Calculations on mobile electrons in alpha-SnSe (Pnma, no. 62) with PBEsol on HSE06 bands with spin–orbit coupling yield a total density-of-states effective mass at 300 K of 0.39 m0, an effective DOS at 300 K of 0.61 ×10¹⁹ per cm³, a model-predicted Seebeck coefficient α at a doping level of 1e18 cm⁻³ and T = 300 K of -340 μV K⁻¹, a highest model-predicted power factor (PF) at 300 K of 13 μW/(cm K²), an electronic part of the relative permittivity (εel) of 15.5 and a static dielectric constant of 31.3.